Simulation summary

Formula & System & Method & Remark & ⁷¹Ga QCC (C_Q) [MHz] & η$_Q$ \\
\hline
non-crystalline InGaZnO$_4$ & Ga atom (bonded to 5 O; 3.12 Å from the defect) at an O vacancy holding two H (charge +2; as one H on metal and a hydroxyl; the missing O was bonded to 2 Ga and 1 Zn; nearest metals Ga at 2.0 Å, Zn at 2.1 Å, Ga at 2.5 Å, Ga at 3.1 Å and In at 3.4 Å) & DFT (r2SCAN) & such values missed their lab check; a learned potential made the glass & -12.8 & 0.45 \\